Calculated properties

1. B4C2SeS, sheet: LDA (remark: doubtful: the cell and its end members may not have kept one structure) ΔE_mix vs. isostructural 2D B2CSe and 2D B2CS -6.560 meV per atom